Within DFT-r2SCAN, BaPd3Ga2(10-10) (space group P6/mmm) is found to have a surface energy per unit area of 1.09 J/m2.

ScGa7Al24N32(100) (space group Cm) was studied in DFT-r2SCAN, where its surface energy per unit area equals 2.12 J/m2.

Within r²SCAN+rVV10, MgMnTe2 (space group P-4m2) is found to have a K0 of 40 GPa.

Within DFT-r2SCAN, LuRh3B2 (space group P6/mmm) is found to have a total magnetic moment per atom of 0.00 μ_B/atom.

Th2Al3Si (space group P6/mmm) was studied in DFT-r2SCAN, where its K0 equals 97 GPa.

Sr2VN3 (space group C2/c) was studied in r²SCAN+rVV10, where its density equals 4.68 g/cm³, its ΔE vs. competing phases equals -207 meV/atom and its E_coh equals 5.28 eV/atom.

Li2CuSb(111) (space group F-43m) was studied in r²SCAN+rVV10 (remark: may be polar), where its surface energy per unit area equals 0.74 J/m2.

Y3Ru(PO4)4 (space group P1) was studied in DFT-r2SCAN (remark: the magnetic order is undecided), where its total magnetic moment per atom equals 0.21 μ_B/atom.

Within DFT-r2SCAN, the (001) surface of Mn5SiB2 (space group I4/mcm) is found to have a surface energy per unit area of 2.12 J/m2.

Within DFT-r2SCAN, BaGd2MgO5 (space group P4/mbm) is found to have a ΔEf of -3.25 eV/atom.

Within the study of doping limits (r²SCAN, against HSE06's band edges), Cu2CdGeSeS3 (space group Pmn21) is found to have a p-type Fermi level limit above Ev of 0.19 eV and an n-type dopability limit below the conduction-band minimum (CBM) of 0.528 eV.

Within DFT-r2SCAN, Sc6Pt5Ge (space group P2/m) is found to have a total magnetic moment per atom of 0.00 μ_B/atom.

BaAgIn2Sn(101) (space group I4mm) was studied in DFT-r2SCAN, where its surface energy per unit area equals 0.65 J/m2.

Interstitial silver in In2SnO5 (space group Pnma) was studied in r²SCAN, against HSE06's band edges, where its depth of the defect's deepest level from the nearer band edge equals 1.02 eV.

InSbO2 (space group P63/mmc) was studied in DFT-r2SCAN, where its modulus of elasticity in shear equals 45 GPa and its Young modulus equals 121 GPa.

Pt5CdAs(001) (space group P4/mmm) was studied in the study of adsorption in the RPA (on RPBE's orbitals and structures), where its random-phase approximation (RPA) energy of atop-bound H minus that at its lowest-energy alternative site equals 0.49 eV.

Within r²SCAN+rVV10, NaScSe2 (space group R-3m) is found to have a density of 4.16 g/cm³, a ΔE vs. competing phases of -144 meV/atom and an E_coh of 4.53 eV/atom.

Zr3N2 (space group Immm) was studied in DFT-r2SCAN, where its elongation of the Wulff shape equals 1, its degree of flatness of the equilibrium particle shape equals 1.02, its dominant facet family's share of the equilibrium crystal shape (ECS) area equals 63 %, its mean specific surface energy of the Wulff polyhedron equals 1.673 J/m2, its E_form (5 nm NP) equals -1.379 eV/atom and its ECS sphericity equals 0.83.

Cu3PSe2S2 (space group Pmn21) was studied in r²SCAN with spin-orbit coupling, where its spin splitting at the bottom of the conduction band with the r2SCAN meta-GGA equals 0.000 meV, its linear-in-k spin-splitting parameter of the conduction band edge from r²SCAN equals 0.13 eV Å, its r2SCAN Rashba fraction of the CBM spin texture equals 96 %, its fraction of the CBM spin texture along a single axis (r2SCAN) equals 71 %, its r2SCAN overall share of conduction-band-edge spins along a single axis equals 70 % and its ΔE_valley (VBM, r2SCAN) equals 0.000 meV.

Ca8O7(O2) (space group Immm) (no spin) was studied in DFT-r2SCAN, where its density equals 3.30 g/cm³ and its E_coh equals 5.45 eV/atom.

Within band alignment in G0W0 (on r²SCAN's bands), MgSbO2Cl(100) (space group P21/m) is found to have an IP (G0W0) of 9.02 eV and an E_vac − E_CBM (G0W0, most stable face) of 3.85 eV.

Within r²SCAN0, Y8OsSi7O28 (space group Cm) is found to have a volume of 13.0 A^3/atom.

Within DFT-HSE06, Pb2TiO4 (space group Pnma) is found to have a computed direct band gap of 3.97 eV and a computed fundamental gap including spin–orbit effects of 3.27 eV.

Sm2Ru (space group Pnma) was studied in DFT-r2SCAN (remark: 4f moments left out), where its total magnetic moment per atom equals 0.00 μ_B/atom.